Calculated properties

ruthenium monoaluminide (RuAl) (Pm-3m), potassium diffusion via vacancies, replacing ruthenium, with a ruthenium-site vacancy as its partner by DFT-r2SCAN -> Bader charge of K (in the lowest state) 0.48 e, magnetic moment of K (in the lowest state) 0 μB, relaxation volume (in the lowest state) 14.1 Å³, shortest K-Al distance (in the lowest state) 2.73 Å, shortest K-Ru distance (in the lowest state) 2.98 Å
wurtzite-type AlN with zinc substituted on 16.7% and titanium on 16.7% of the cation sites, (0001) film, -3% biaxial strain, one Al32Zn8Ti8N48 SQS, lowest-barrier unconstrained switching path found, 48 f.u. by DFT-r2SCAN (remark: not checked against measurements) -> switching barrier 85.1 meV per formula unit
amorphous ternary oxide containing indium and gallium in a mole ratio of 1 to 5, O atom (bonded to 3 Ga at 1.85 to 2.03 Å), non-defective cell, melt-quench realization 3 by HSE06 on r2SCAN geometries (remark: such values missed their lab check; a learned potential made the glass) -> quadrupole coupling C_Q of ¹⁷O 5.23 MHz
(100) TiO2/HfO2 SL (anatase), 3 and 1 cation planes in turn, stress-free, space group P21/m, the ideal anatase cell's axes, single domain at 0 K and fixed strain by r2SCAN+rVV10 with PBEsol's Born charges and ε∞ (remark: this method missed its lab check) -> mean static permittivity 58.9, static permittivity normal to the layers 84.9, static permittivity along a 84.8, static permittivity along b 67.8, static permittivity along c 24.2
EtSH adsorbed on bare tetragonal SrTiO3(001), SrO-ended, intact molecule, surface coverage 0.83 nm^-2 by RPBE-D3//r2SCAN+rVV10 (remark: not checked against measurements; the real surface's reconstruction is left out; at best metastable, as a reacted form is lower in r2SCAN+rVV10) -> adsorption energy (negative if bound) -0.60 eV
diffusion of the interstitial Cu along the Σ13 (31-40) twin boundary in WC-type TaN by DFT-r2SCAN (remark: not checked against measurements) -> segregation energy from the same defect in bulk TaN (negative if bound) -5.67 eV
gallium monoarsenide (GaAs), Mn_{Ga} defect, charge -1, spin 5/2, about Td symmetry, nucleus: Ga with 4 As at 2.44 to 2.46 Å, 8.03 Å from the atom with the most spin, mean of 12 alike by PBEsol on HSE06 geometries (remark: the isotropic part lacks core polarization) -> isotropic ⁶⁹Ga hyperfine coupling a 2.92 MHz, axial ⁶⁹Ga hyperfine coupling b (A∥ = a + 2b) 0.13 MHz
gaseous Hf(CH2Ph)Cl3, name: (benzyl)trichlorohafnium by G0W0@ωB97X-D3(BJ)//ωB97X-D3(BJ) (remark: not checked against measurements) -> binding energy of occupied level 7 (counted from the highest, with levels of like energy grouped) 12.4 eV, binding energy of occupied level 8 (counted from the highest, with levels of like energy grouped) 12.6 eV, binding energy of occupied level 9 (counted from the highest, with levels of like energy grouped) 12.8 eV, binding energy of occupied level 10 (counted from the highest, with levels of like energy grouped) 12.9 eV, binding energy of occupied level 11 (counted from the highest, with levels of like energy grouped) 13.3 eV, binding energy of occupied level 12 (counted from the highest, with levels of like energy grouped) 14.0 eV
aqueous conversion of [Zr(C3H2O4)(OH)(H2O)4]⁺ (distorted pentagonal bipyramidal, singlet, ligand bound by 2 carboxyl O) to [Zr(C3H2O4)(OH)(H2O)5]⁺ (dodecahedral, singlet, ligand bound by 2 carboxyl O), balanced by liquid water; ligand, in any protonation state: malonate by ωB97M-V/SMD//B3LYP-D4 with no outer waters (remark: not checked against measurements) -> standard Gibbs energy change at 25 °C 17.0 kJ/mol
metathesis reaction Pt(CH2CHCH2)2 + AlH3 → PtH(CH2CHCH2) + AlH2(CH2CHCH2) in the gas phase by ωB97M-V//ωB97X-D3(BJ) (remark: not checked against measurements; a lower saddle may exist) -> transition-state enthalpy at 298 K (relative to the separated reactants, singlet path, step 1 of 2) -51.9 kJ/mol
(0001)-oriented ruthenium with 5.3 × 10¹⁴ oxygen atoms/cm² added to its bare surface, recoil ejection of O from the surface, PKA: outermost O with 3 O–Ru bonds to the surface, direction: outward normal, cell: 0.76 nm², temperature: 0 K by r2SCAN molecular dynamics (remark: not checked against measurements) -> outward kinetic energy left to the O once it has escaped (estimated after a recoil of 5.67 eV) 0.16 eV, outward kinetic energy left to the O once it has escaped (estimated after a recoil of 7.818 eV) 2.36 eV
protolytic ligand exchange Al(N(CH3)2)3 + N2H4 → Al(N(CH3)2)2(NH2NH) + HN(CH3)2 in the gas phase by transition-state theory with Eckart tunneling on PW6B95-D3(BJ)//ωB97X-D3(BJ) (remark: the same calculation in ωB97M-V missed its lab check on rates; a lower saddle may exist; overstated, as the saddle lies below the reactants) -> log10 of the rate constant in cm³ molecule⁻¹ s⁻¹ (100 °C, high-pressure limit) -12.0, log10 of the rate constant in cm³ molecule⁻¹ s⁻¹ (200 °C, high-pressure limit) -12.4, log10 of the rate constant in cm³ molecule⁻¹ s⁻¹ (300 °C, high-pressure limit) -12.7, log10 of the rate constant in cm³ molecule⁻¹ s⁻¹ (400 °C, high-pressure limit) -12.8
disilicon dinitride oxide (Si2N2O) (Cmc21), P_{Si}–P_{Si} center, charge +1, spin 1/2, about C1 symmetry, nucleus: Si with 1 O at 1.61 Å and 3 N at 1.71 to 1.75 Å, 3.01 Å from the atom with the most spin by PBEsol on HSE06 geometries (remark: this charge is never the stable one) -> net spin on the atom (in its Voronoi cell) 0.011 electrons
α-aluminum(III) oxide (R-3c), C_{O}–Ga_{Al} center, charge state 0, total spin 1, approximate point group C1 by DD-PBE0 on HSE06 geometries -> net spin on all the Al atoms 0.17 electrons, net spin on all the C atoms 1.44 electrons, net spin on all the Ga atoms 0.02 electrons, net spin on all the O atoms 0.36 electrons
amorphous ternary oxide containing gallium and zinc in a mole ratio of 1 to 5, Zn atom (bonded to 4 O; 2.69 Å from the defect) at interstitial H (charge -1; as a hydroxyl; nearest metals Ga at 2.3 Å, Zn at 2.6 Å, Zn at 2.7 Å, Ga at 2.7 Å and Ga at 3.4 Å) by DFT-r2SCAN (remark: not checked against measurements; a learned potential made the glass; metals trap two of the electrons, and in HSE06 such forms are almost never as stable as charge +1; without the cell's charged background, about 0.2 eV higher per unit of positive charge; with the core hole its sign may differ) -> initial-state Zn 1s binding-energy shift (relative to its element's mean in the defect-free film) -0.29 eV, initial-state Zn 1s binding-energy shift (relative to the same atom without the defect) 0.08 eV
the gas-phase abstraction Zn(C2H5)2 + O → Zn(C2H4)(C2H5) + OH by transition-state theory with Eckart tunneling on CCSD(T)//ωB97X-D3(BJ) (remark: this method's rates of abstraction were about tenfold off measurements; in ωB97M-V at 300 °C it's limited by collisions, so only an upper bound; overstated, as the saddle lies below the reactants; the pair may be trapped as a complex; its basis overbinds saddles with such heavy atoms, so the barrier is probably too low) -> log10 of the rate constant in cm³ molecule⁻¹ s⁻¹ (100 °C, high-pressure limit) -9.2, log10 of the rate constant in cm³ molecule⁻¹ s⁻¹ (200 °C, high-pressure limit) -9.2, log10 of the rate constant in cm³ molecule⁻¹ s⁻¹ (300 °C, high-pressure limit) -9.1, log10 of the rate constant in cm³ molecule⁻¹ s⁻¹ (400 °C, high-pressure limit) -9.1
Ti-site co-substituted CaTiO3 perovskite (1 Zn + 2 Ta, 8-f.u. cell), lowest-energy configuration found, zero stress, space group P1, pseudocubic axes a ≤ b ≤ c, single-domain response at 0 K and constant strain by DFT (LDA) (remark: the same calculation in r2SCAN+rVV10 missed its lab check; the cell is polar, so this may be a frozen ferroelectric's response; r2SCAN+rVV10 overestimates undoped CaTiO3's permittivity) -> permittivity between fields of ±1 MV/cm (along b) 102, polarization induced by 1 MV/cm (along b, in the stiffer sense) 8.92 μC/cm², energy density stored at 1 MV/cm (along b, in the stiffer sense) 3.82 J/cm³, polarization induced by 1 MV/cm (along b, in the softer sense) 8.95 μC/cm², energy density stored at 1 MV/cm (along b, in the softer sense) 3.60 J/cm³
cubic Y2O3 (Ia-3), Ca on Y's site next to a vacancy of O, charge 0, spin 1/2, on the Y site with 6 O at a mean 2.28 Å, about C1 symmetry by DFT-HSE06 -> net spin on all the Ca atoms 0.14 electrons, net spin on all the O atoms 0.26 electrons, net spin on all the Y atoms 0.60 electrons
reaction Ni(iPr-dad)* → Ni* + iPr-dad* on Al-terminated Ni2Al3(10-11), iPr-dad: 1,4-diisopropyl-1,4-diazabutadiene by rev-vdW-DF2 (remark: this method missed its lab check; the barrier may be far too high, as the top wasn't joined to the reactant; no saddle, as the path falls straight to the products) -> energy of the proposed path's top above the adsorbed reactant 0.55 eV
diffusion of Ca along the fcc Rh Σ5 (210)[001] symmetric tilt GB by DFT-PBEsol (remark: the same calculation in r2SCAN missed its lab check; may depend on the cell's width) -> migration barrier of the Ca interstitial or interstitialcy (along [001]) 2.41 eV, migration barrier of the Ca interstitial or interstitialcy (along [1-20]) 2.66 eV
amorphous In-Ga-Zn oxide (In:Ga:Zn = 3:2:1), O atom (bonded to 1 In and 2 Ga; to 2 In and 2 Ga without the defect; 2.85 Å from the defect) at an O vacancy (charge +2; the missing O was bonded to 1 In, 1 Ga and 2 Zn; nearest metals Ga at 2.3 Å, Zn at 2.3 Å, Zn at 2.5 Å, In at 2.6 Å and Zn at 3.1 Å) by DFT-r2SCAN (remark: not checked against measurements; a learned potential made the glass; without the cell's charged background, about 0.2 eV higher per unit of positive charge; with the core hole its sign may differ) -> initial-state O 1s binding-energy shift (relative to its element's mean in the defect-free film) 0.44 eV, initial-state O 1s binding-energy shift (relative to the same atom without the defect) 0.08 eV
wurtzite-type BeO with zinc substituted on 50% of the cation sites, zero external stress, single Be24Zn24O48 SQS cell, concerted ferroelectric switching via layered hexagonal geometry by DFT-PBEsol (remark: the same calculation in r2SCAN+rVV10 missed its lab check; real films switch at far lower fields) -> intrinsic coercive field from the path's steepest slope (forward) 31.8 MV/cm, intrinsic coercive field from the path's steepest slope (backward) 32.2 MV/cm
(0001) face of beta-Si3N4 bearing 6.0 chlorine atoms and 6.0 NH groups per square nanometer, etch step (*N)2(*NH)SiCl + HF(g) + HF(g) → (*N)(*NH)SiClF + *NH + HF(g) (HF breaking the Si-N back bond (to *N), with a second HF as the proton's relay), cell area 1.50 nm² by rev-vdW-DF2//r2SCAN+rVV10 (remark: r2SCAN+rVV10 missed its lab check on barriers; a higher saddle may lie on the way; the saddle covers only a later part of the step) -> activation barrier (from the adsorbed state) 1.92 eV, transition-state energy (relative to the separated reactants) 1.40 eV
the gas-phase ligand exchange SiCl3CH3 + Al(CH3)3 → SiCl2(CH3)2 + Al(CH3)2Cl by ωB97X-D3(BJ) -> Si-C distance (new bond in the first product) 1.85 Å, Si-C Mayer bond order (new bond in the first product) 1.16, Hirshfeld charge on the Si in the first product 0.38 e, Al-Cl distance (new bond in the second product) 2.11 Å, Al-Cl Mayer bond order (new bond in the second product) 1.14, Hirshfeld charge on the Al in the second product 0.58 e
aqueous cleavage of the Si-C bond of Si(OH)F2-CH2SiH3 (a cluster model of SiC or SiCO) by two HF molecules, associative reaction path, 1 M etchant as a preformed complex, 3 added explicit waters by LC-ωPBE-D3(BJ)/SMD//B3LYP-D4 (remark: this method missed its lab check; B3LYP-D4 and ωB97M-V disagree, so the saddle may be misplaced) -> Gibbs energy barrier at 25 °C (largest rise from the reactants or any minimum reached first) 142.0 kJ/mol, log10 of the Eyring rate per bond in s⁻¹ (25 °C, 1 mol/L of preassociated etchant) -12.1
W at the coincidence interface of Rh(111) with N-terminated wurtzite AlN(000-1), substituting on the most open Rh site, one solute atom per 0.75 nm², matched at 4:3 surface cells, rotated by 30°, AlN strained by -0.1% and -0.1% by DFT-r2SCAN (remark: not checked against measurements; an idealized interface, with no sites tried inside the AlN) -> segregation energy from a substitutional site in bulk Rh (negative if bound) 0.11 eV
H-covered AlN(0001), reaction H* + H* → H2(g) (recombinative desorption) at two neighbouring top atoms (Al-H and Al-H), top layer 75% H-covered, surface cell of 1.00 nm² by HSE06-D3(BJ)//r2SCAN+rVV10 (remark: not checked against measurements) -> reaction energy (to the separated products) 2.83 eV, reaction energy (to the adsorbed products, before desorption) 2.36 eV, desorption energy of the gaseous product 0.46 eV
aqueous cleavage of the Si-O bond of SiH(SiH3)2-OH (a cluster model of silicon) by F⁻, 3 additional explicit water molecules, 1 M etchant, associative mechanism by ωB97M-V/SMD//B3LYP-D4 (remark: this method missed its lab check) -> Gibbs energy of the intermediate relative to the separated reactants (adduct, 25 °C) 29.2 kJ/mol, Gibbs energy of the product complex relative to the separated reactants (25 °C) 87.4 kJ/mol
ordered AlSb0.75As0.25 (P-43m), Sn_{Al} defect, ordered phase of the alloy by DFT-HSE06 (remark: a further charge may be stable; this method missed its lab check) -> highest stable charge 1 e, lowest stable charge 0.00 e
amorphous ternary oxide containing gallium and zinc in a mole ratio of 1 to 2, O atom (bonded to 1 Ga and 3 Zn; to 3 Zn without the defect; 3.99 Å from the defect) at an O vacancy with one H 3.9 Å away (charge -1; as H on metal; the missing O was bonded to 1 Ga and 3 Zn; the metals nearest to the vacant site are Zn at 1.5 Å, Zn at 1.6 Å, Zn at 1.8 Å, Zn at 2.0 Å and Zn at 3.3 Å) by DFT-r2SCAN (remark: not checked against measurements; a learned potential made the glass; metals trap two of the electrons, and in HSE06 such forms are almost never as stable as charge +1; without the cell's charged background, about 0.2 eV higher per unit of positive charge; with the core hole its sign may differ) -> initial-state O 1s binding-energy shift (relative to its element's mean in the defect-free film) -0.19 eV, initial-state O 1s binding-energy shift (relative to the same atom without the defect) 0.46 eV
m-Hf0.5Zr0.5O2 (111) slab in vacuum (P21/c, 6 cation layers), Hf and Zr in alternate planes, bare, doped with 1 Ti for Hf per 49 Å² cell, dopants in the outermost cation layer by PBEsol on r2SCAN+rVV10 geometries (remark: the same calculation in r2SCAN+rVV10 missed its lab check) -> segregation energy from the film's middle (negative if favorable) -0.388 eV per Ti
ordered Mg0.25Zn0.75Se (P-43m), Ag_{Mg} defect, ordered phase of the alloy by DFT-HSE06 -> emission width at 300 K (electron capture at charge 0) 0.27 eV